Within rVV10, the neutral H interstitial in Ga2AlN3 (space group C2221) (48 atoms per supercell, pure elements as reference) (remark: doubtful: it includes the strain energy of another functional's geometry) is found to have a defect formation energy of 3.3 eV.
A Sb-on-Se substitution (site 1 of 6) in NbMo3Se6Te2 (space group P1) (1 out of 12) was studied in HSE06+D3(BJ) (remark: doubtful: the average over energy may be far from the value at the Fermi level itself, and can even change the other way), where its density of electronic states g(E) within roughly 0.4 eV on either side of the Fermi level equals 0.265 states/eV per atom.
Within PET-OMat-S (machine-learned potential), Ag substituting for Zn (site 3 of 3) in La2CuZn4Ga3 (space group C222) (1 in 12) is found to have a substitution energy of 0.3 eV.
Co2PtNi3 (space group C2/m) was studied in PBEsol, where its a equals 8.715 angstrom, its unit-cell edge length b equals 5.032 angstrom and its unit-cell parameter c equals 6.828 angstrom.
The (010) surface of RuCo5Al6 (space group Cmmm) (18.1 Å film) was studied in r2SCAN, where its density of electronic states g(E) within roughly 0.2 eV on either side of the Fermi level equals 0.397 states/eV per atom.
AgHg2GaSe3S (space group Cm) was studied in LDA (remark: doubtful: it includes the strain energy of another functional's geometry), where its E_form equals -0.3 eV/atom.
The (11-20) surface plane of YZrB4 (space group P6/mmm) (film 4.8 angstroms in thickness) was studied in r2SCAN, where its surface energy σ equals 2.8 J/m².
Within LDA, the (101) surface of SrRhGa (space group P4/nmm) (7.5 Å film) is found to have a density of electronic states g(E) within roughly 0.2 eV on either side of the Fermi level of 0.742 states/eV per atom.
A neutral vanadium-on-Ta antisite (site 2 of 2) in Ta2NbV3N6 (space group P-6) (simulation box of 36 atoms) was studied in PBEsol, where its density of electronic states g(E) within roughly 0.4 eV on either side of the Fermi level equals 0.300 states/eV per atom.
A neutral Zr vacancy (site 2 of 3) in Hf3Zr5N8 (space group P-1) (32-atom cell, from the pure elements) was studied in PET-MAD-S 1.6 (machine-learned potential), where its defect formation energy equals 2.4 eV.
A neutral C vacancy in Ti3CN2 (space group P4/nmm) (48-atom cell, from the pure elements) was studied in PBEsol, where its defect formation energy equals 0.9 eV.
Within HSE06+D3(BJ), WTiMo2S8 (space group Imm2) is found to have a density of electronic states g(E) within roughly 0.4 eV on either side of the Fermi level of 0.170 states/eV per atom.
Within HSE03, the (11-20) surface of PdNiIn2Bi (space group P3m1) (4.5 Å film) is found to have a vacuum work function of 4.3 eV.
InBP2 (space group R3m) was studied in r2SCAN+SOC, where its density of electronic states g(E) within roughly 0.4 eV on either side of the Fermi level equals 0.059 states/eV per atom.
A neutral Sc vacancy (next to 3 Ga and 4 Si) in Sc4Ga3Si (space group Pmm2) (simulation box of 32 atoms) was studied in LDA, where its density of electronic states g(E) within roughly 0.4 eV on either side of the Fermi level equals 0.755 states/eV per atom.
An ultrathin sheet of CuAsO2 was studied in HSE06, where its IP equals 5.2 eV.